Li5AuN2 (space group No. 164) by DFT-PBEsol -> average volume per atom 11.2 Å³/atom
chalcopyrite magnesium germanium diarsenide by DFT-PBE -> average volume per atom 25.5 Å³/atom